Crystal & Space group & System & Method & Remark & Result \\
\hline
Sc$_{4}$PtNi$_{2}$Al & R$\bar{3}$m & biaxially strained by -1.5% in the (0001) plane, cell otherwise fixed & DFT-PBEsol & - & density of electronic states g(E) within roughly 0.2 eV on either side of the Fermi level 0.696 states/eV per atom; total energy per atom referenced to zero strain 6.535 meV atom⁻¹; average in-plane stress (σ$_{xx}$ + σ$_{yy}$)/2 (tensile > 0) -4.291 GPa \\
TiRh & P4/mmm & biaxially strained by +2% in the (001) plane & r2SCAN+rVV10 & - & density of electronic states g(E) within roughly 0.2 eV on either side of the Fermi level 1.250 states/eV per atom; mean Fermi velocity ⟨v$_{F}$⟩ 3.554 10⁵ m/s; average in-plane stress (σ$_{xx}$ + σ$_{yy}$)/2 (tensile > 0) 2.790 GPa \\
Ti$_{2}$Ru$_{7}$ & Fmmm & under uniaxial strain of +1.5% in the [001] direction & HSE12s & - & density of electronic states g(E) within roughly 0.2 eV on either side of the Fermi level 0.801 states/eV per atom; total energy per atom referenced to zero strain 2.159 meV atom⁻¹; uniaxial stress σ (positive in tension) 3.068 GPa \\
Fe6NO & R-3 & - & r2SCAN+rVV10 & - & density of electronic states g(E) within roughly 0.2 eV on either side of the Fermi level 0.524 states/eV per atom; spin polarization around the Fermi energy -50.43 %; largest local spin magnetic moment μ$_{spin}$ 2.924 Bohr magnetons \\
SrLaPt$_{2}$P$_{2}$ & P$\bar{3}$m1 & biaxially strained by +2% in the (0001) plane, cell otherwise fixed & DFT-PBEsol & - & density of electronic states g(E) within roughly 0.2 eV on either side of the Fermi level 0.235 states/eV per atom; total energy per atom referenced to zero strain 15.61 meV atom⁻¹; average in-plane stress (σ$_{xx}$ + σ$_{yy}$)/2 (tensile > 0) 5.805 GPa \\
Zr$_{3}$PbC & Cmcm & biaxially strained by +1.6% in the (010) plane & MGGAC & - & density of electronic states g(E) within roughly 0.2 eV on either side of the Fermi level 0.503 states/eV per atom \\
Mg6SnAl & P4/mmm & +0.5% biaxial strain in the (100) plane & r2SCAN+D3(BJ) & - & density of electronic states g(E) within roughly 0.2 eV on either side of the Fermi level 0.396 states/eV per atom \\
ThCuSbO & P4/nmm & - & BEEF-vdW & - & density of electronic states g(E) within roughly 0.2 eV on either side of the Fermi level 0.072 states/eV per atom \\
V2MoCrN4 & P-6m2 & - & DFT-r2SCAN & - & density of electronic states g(E) within roughly 0.2 eV on either side of the Fermi level 0.478 states/eV per atom \\
Ta$_{2}$NbIr$_{3}$Ga$_{3}$ & Amm2 & - & DFT-r2SCAN & - & density of electronic states g(E) within roughly 0.2 eV on either side of the Fermi level 0.353 states/eV per atom \\
TiBi & Pm-3m & - & DFT (LDA) & - & density of electronic states g(E) within roughly 0.2 eV on either side of the Fermi level 1.438 states/eV per atom; mean Fermi velocity ⟨v$_{F}$⟩ 3.077 10⁵ m/s \\
IrAu$_{7}$ & Fm$\bar{3}$m & - & LDA (VWN) & - & density of electronic states g(E) within roughly 0.2 eV on either side of the Fermi level 0.580 states/eV per atom \\
BaSr$_{2}$Cu$_{4}$ & Immm & - & HISS & - & density of electronic states g(E) within roughly 0.2 eV on either side of the Fermi level 0.420 states/eV per atom \\
In$_{2}$S$_{2}$Te & Immm & with the lattice vectors of Sc$_{2}$S$_{2}$Te & DFT (LDA) & - & density of electronic states g(E) within roughly 0.2 eV on either side of the Fermi level 0.259 states/eV per atom \\
orthorhombic MoB & - & biaxially strained by +0.5% in the (100) plane & DFT-r2SCAN & - & density of electronic states g(E) within roughly 0.2 eV on either side of the Fermi level 0.432 states/eV per atom; mean Fermi velocity ⟨v$_{F}$⟩ 5.932 10⁵ m/s; total energy per atom referenced to zero strain 1.016 meV atom⁻¹; average in-plane stress (σ$_{xx}$ + σ$_{yy}$)/2 (tensile > 0) 3.114 GPa \\
PdCo2PtSn2 & P3m1 & on the lattice of PdCo2PtGe2 & DFT-PBEsol & - & density of electronic states g(E) within roughly 0.2 eV on either side of the Fermi level 0.639 states/eV per atom; elastic constant C$_{11}$ 480.2 GPa; elastic constant C$_{12}$ 310.0 GPa; elastic constant C$_{13}$ 240.7 GPa; elastic constant C$_{33}$ 290.8 GPa; elastic constant C$_{44}$ 66.01 GPa \\
HfCoGa$_{2}$ & Cmcm & - & DFT-HSE06 & - & density of electronic states g(E) within roughly 0.2 eV on either side of the Fermi level 0.331 states/eV per atom \\
PdPt$_{2}$Ni$_{4}$ & C2/m & - & DFT-HSE06 & - & density of electronic states g(E) within roughly 0.2 eV on either side of the Fermi level 0.345 states/eV per atom; spin polarization around the Fermi energy -25.01 %; largest local spin magnetic moment μ$_{spin}$ 1.080 Bohr magnetons \\
Ag$_{7}$Cu & I4/mmm & - & DFT-r2SCAN & doubtful & density of electronic states g(E) within roughly 0.2 eV on either side of the Fermi level 0.239 states/eV per atom \\
LiCu4S4 & P-3m1 & - & AM05 & - & density of electronic states g(E) within roughly 0.2 eV on either side of the Fermi level 0.281 states/eV per atom \\
SrIr$_{4}$P$_{3}$ & P4/mmm & - & DFT-PBEsol & - & density of electronic states g(E) within roughly 0.2 eV on either side of the Fermi level 0.345 states/eV per atom \\
RbRuO$_{3}$ & R$\bar{3}$m & - & DFT-r2SCAN & - & density of electronic states g(E) within roughly 0.2 eV on either side of the Fermi level 0.487 states/eV per atom \\
Ti$_{5}$Pt & Cmmm & under uniaxial strain of +2% in the [010] direction & DFT-PBEsol & - & density of electronic states g(E) within roughly 0.2 eV on either side of the Fermi level 1.264 states/eV per atom; total energy per atom referenced to zero strain 1.724 meV atom⁻¹; uniaxial stress σ (positive in tension) 2.281 GPa \\
Ir$_{8}$Cu & I4/mmm & - & DFT-r2SCAN & - & density of electronic states g(E) within roughly 0.2 eV on either side of the Fermi level 1.068 states/eV per atom; arithmetic mean of the Voigt and Reuss shear moduli 180.3 GPa; polycrystalline Young's modulus (Hill) 459.9 GPa; elastic constant C$_{11}$ 593.9 GPa; elastic constant C$_{12}$ 192.4 GPa; elastic constant C$_{13}$ 235.1 GPa \\
Y4Ru4Ga & C2/m & on the lattice of Y4Co4Ga & DFT-r2SCAN & - & density of electronic states g(E) within roughly 0.2 eV on either side of the Fermi level 0.942 states/eV per atom; arithmetic mean of the Voigt and Reuss shear moduli 34.14 GPa; polycrystalline Young's modulus (Hill) 92.96 GPa; isotropic Poisson ratio (VRH) 0.362; polycrystalline longitudinal elastic wave velocity v$_{l}$ 4.413 km s⁻¹; polycrystalline transverse sound velocity 2.055 km s⁻¹ \\
SrLi$_{2}$Au$_{2}$Al$_{2}$ & R$\bar{3}$m & - & DFT-r2SCAN & - & density of electronic states g(E) within roughly 0.2 eV on either side of the Fermi level 0.444 states/eV per atom; elastic constant C$_{11}$ 106.0 GPa; elastic constant C$_{12}$ 59.85 GPa; elastic constant C$_{13}$ 22.72 GPa; elastic constant C$_{33}$ 36.90 GPa; elastic constant C$_{44}$ -1.74 GPa \\
In$_{2}$GaPBi$_{2}$ & I$\bar{4}$m2 & +1.2% shear, axes [001] and [110] & DFT-r2SCAN & - & density of electronic states g(E) within roughly 0.2 eV on either side of the Fermi level 0.040 states/eV per atom; total energy per atom referenced to zero strain 0.426 meV atom⁻¹; shear stress component 0.352 GPa \\
ScPt$_{5}$Pb$_{2}$ & I4/mmm & - & SCAN+rVV10 & - & density of electronic states g(E) within roughly 0.2 eV on either side of the Fermi level 0.574 states/eV per atom \\
C54 TiGe2 & Fddd & +1% uniaxial strain along [100] & DFT-r2SCAN & - & density of electronic states g(E) within roughly 0.2 eV on either side of the Fermi level 0.331 states/eV per atom; total energy per atom referenced to zero strain 0.981 meV atom⁻¹; uniaxial stress σ (positive in tension) 2.098 GPa \\
UCo$_{5}$Si$_{3}$ & P4/mmm & biaxially strained by +0.75% in the (001) plane & HISS & - & density of electronic states g(E) within roughly 0.2 eV on either side of the Fermi level 0.357 states/eV per atom; spin polarization around the Fermi energy -30.05 %; largest local spin magnetic moment μ$_{spin}$ 1.943 Bohr magnetons \\
Mo$_{3}$Se$_{4}$ & R$\bar{3}$m & - & optB86b-vdW & not the ground state; doubtful: a missing or small moment may come from starting with too little spin, or none & density of electronic states g(E) within roughly 0.2 eV on either side of the Fermi level 1.403 states/eV per atom; spin polarization around the Fermi energy -2.49 %; largest local spin magnetic moment μ$_{spin}$ 0.378 Bohr magnetons \\
VMo$_{5}$Sn$_{2}$ & P$\bar{4}$m2 & - & DFT (LDA) & - & density of electronic states g(E) within roughly 0.2 eV on either side of the Fermi level 0.592 states/eV per atom \\